First-principles data

monoclinic Zn2SnSeS3 in Cm by SOGGA11 => harmonic mean of the directional hole effective masses 0.748 m_e, median ħω of optical transitions 5.776 eV, ΔE_mix vs. P-42m Zn2SnSe4 and P-42m Zn2SnS4 4.436 meV atom⁻¹
Ba4Si2Te7S in Pm by SCAN => harmonic mean of the directional hole effective masses 0.968 m_e
tetragonal Sc2SiO5 (scandium oxyorthosilicate) in I41/amd by r2SCAN => harmonic mean of the directional hole effective masses 1.735 m_e, Hill-averaged shear modulus G_H 96.26 GPa, VRH Young's modulus 244.6 GPa, elastic stiffness constant C11 358.2 GPa, elastic stiffness constant C12 120.2 GPa, elastic stiffness constant C13 113.0 GPa
monoclinic Ba3Sr3TiO8 in C2/m by PBEsol (remark: doubtful) => harmonic mean of the directional hole effective masses 0.940 m_e
Ti4Fe3RuAl8 in P-43m by PBEsol => harmonic mean of the directional hole effective masses 0.850 m_e, ΔE_mix vs. F-43m TiRuAl2 and F-43m TiFeAl2 1.984 meV atom⁻¹
orthorhombic Ba2HfOS3 in Immm by r2SCAN => harmonic mean of the directional hole effective masses 0.665 m_e
In2AlAs2Sb in Cm by r2SCAN (remark: doubtful) => harmonic mean of the directional hole effective masses 0.105 m_e
Al5PAsSb3 in R3m by mTASK => harmonic mean of the directional hole effective masses 0.281 m_e
γ-TaNO by PBEsol (remark: doubtful) => harmonic mean of the directional hole effective masses 1.058 m_e
PbHf2ZrO7 in P21/m by r2SCAN => harmonic mean of the directional hole effective masses 2.183 m_e, ΔE_mix vs. P21/m PbZr3O7 and P21/m PbHf3O7 -1.114 meV atom⁻¹
Ga2BN2P in Imm2 by vdW-DF-cx => harmonic mean of the directional hole effective masses 0.349 m_e
orthorhombic SrAg2TeS in Cmcm by BEEF-vdW => harmonic mean of the directional hole effective masses 0.246 m_e
CaMnF6 in C2/m by PBEsol (remark: doubtful) => harmonic mean of the directional hole effective masses 6.376 m_e
monoclinic PbGe2Br6 in C2/m, 2D sheet, 3-layer by LDA (remark: doubtful) => harmonic mean of the directional hole effective masses 1.295 m_e
monoclinic Pb2Ti4O9ClF in Cm by r2SCAN (remark: doubtful) => harmonic mean of the directional hole effective masses 3.719 m_e
triclinic GaPTe2Se2 in P1 by WC (remark: doubtful: it relaxed to a cell whose proportions differ from the given one's by over 8%) => harmonic mean of the directional hole effective masses 0.238 m_e
monoclinic GaAl2P2Sb in Cm by PBEsol (remark: doubtful) => harmonic mean of the directional hole effective masses 0.388 m_e
tetragonal Ga4SiGeTe2 in I-4 by LDA => harmonic mean of the directional hole effective masses 0.072 m_e
orthorhombic Ca4Mg3CoS8 in Fmm2 by PBEsol (remark: doubtful) => harmonic mean of the directional hole effective masses 2.535 m_e, ΔE_mix vs. Pmmn CaMgS2 and Pmmn CaCoS2 51.42 meV atom⁻¹
monoclinic KFeCl4 (potassium tetrachloroferrate(III)) in P21/c by PBEsol => harmonic mean of the directional hole effective masses 2.120 m_e, maximum site-projected spin moment 3.690 μ_B
CsTl2H3F6 in C2/m by PBEsol (remark: doubtful) => harmonic mean of the directional hole effective masses 2.656 m_e
orthorhombic CuAgZnBr4 in P222 by HSE06 => harmonic mean of the directional hole effective masses 1.096 m_e, ΔE_mix vs. P-42m Cu2ZnBr4 and P-42m Ag2ZnBr4 2.432 meV atom⁻¹
triclinic SnGeSe2S2 in P1 by r2SCAN+D3(BJ) => harmonic mean of the directional hole effective masses 0.572 m_e, ΔE_mix vs. Pc GeSeS and Pc SnSeS 0.907 meV atom⁻¹
orthorhombic GaAl2As3 in Cmc21 by r2SCAN => harmonic mean of the directional hole effective masses 0.278 m_e
SrPtWO6 in P312 by r2SCAN => harmonic mean of the directional hole effective masses 1.573 m_e
hexagonal BaCdOPo in P63mc by PBEsol => harmonic mean of the directional hole effective masses 0.190 m_e, Hill-averaged shear modulus G_H 17.22 GPa, VRH Young's modulus 45.11 GPa, elastic stiffness constant C11 72.45 GPa, elastic stiffness constant C12 40.12 GPa
rhombohedral Sn5GeN8 in R-3m by r2SCAN => harmonic mean of the directional hole effective masses 0.807 m_e, Hill-averaged shear modulus G_H 111.0 GPa, VRH Young's modulus 279.2 GPa, ΔE_mix vs. Fd-3m Ge3N4 and Fd-3m Sn3N4 37.98 meV atom⁻¹, Poisson's ratio ν_H in the Hill approximation 0.258, Vickers hardness H_V from an empirical formula 16.76 GPa
tetragonal PdTl2Br4Cl2 in I4/mmm by r2SCAN (remark: doubtful) => harmonic mean of the directional hole effective masses 1.050 m_e
tetragonal NaMg2AlS4 in I-42m by r2SCAN+rVV10 (remark: doubtful) => harmonic mean of the directional hole effective masses 1.798 m_e
orthorhombic Sr2CdSb2 in Cmc21 by PBEsol => harmonic mean of the directional hole effective masses 0.220 m_e
rhombohedral RbK3In4Sb4H4 in R3m by PBEsol (remark: doubtful) => harmonic mean of the directional hole effective masses 0.199 m_e
cubic IrPTe in P213 by PBEsol => harmonic mean of the directional hole effective masses 0.342 m_e, Hill-averaged shear modulus G_H 107.3 GPa, VRH Young's modulus 267.2 GPa, elastic stiffness constant C11 363.2 GPa, elastic stiffness constant C12 80.27 GPa